Computed values

compound & space group & case & method & remark & result \\
\hline
a Ga dangling bond (backed by three N) with added O near the interface of Al2SiO5 on GaN(0001) & - & 0.8 Å into the GaN from interface 1, the Ga face, (0001), of GaN against Al2SiO5 & HSE & one site in one model; the site was built around H, so may be tight; a lower structure may be missing; the passivant also bonds to other atoms; includes a wider rearrangement of the stack; not checked against measurements & energy change upon passivation, with atoms supplied by or released as O$_2$ molecules and the Fermi energy at the center of the GaN bandgap (negative when exothermic) -1.70 eV; passivation reaction energy (negative if exothermic) from H2O, releasing H2 (Fermi level at mid-gap of GaN) 0.92 eV \\
amorphous In-Ga-Zn oxide (In:Ga:Zn = 3:1:2) & - & O atom (bonded to 1 In, 1 Ga and 2 Zn; 3.33 Å from the defect) at interstitial H (charge +1; as a hydroxyl; nearest metals In at 2.4 Å, In at 2.4 Å, Ga at 2.4 Å, Zn at 2.6 Å and Zn at 3.2 Å) & HSE06 on r²SCAN geometries & such values missed their lab check; a learned potential made the glass & ¹⁷O QCC (C_Q) -2.22 MHz \\
Nb_6 cluster on a 1T-PtSe$_2$ monolayer & - & lowest-energy geometry found, no chemical reaction with the support & GGA-PBEsol & the same calculation in r2SCAN+rVV10 missed its lab check; an atom lies within the surface; includes the cost of undoing the adatoms' reaction with the surface; a much lower form may have been missed; a larger cell may hold a lower, longer shape; includes a reaction with the surface; rests on an intact structure that is metastable against reacting with the surface; the flat form isn't level & energy gain per atom on clustering of isolated adatoms (positive if clustering is favorable) -0.99 eV \\
palladium monosilicide & No. 62 & mode I cleavage on (001), MnP-type, b < a < c, cleaved between atomic layers 0.89 Å apart, both faces Si-terminated & r²SCAN & - & number of broken bonds per unit area 41.5 per nm²; longitudinal elastic constant normal to the plane 258 GPa \\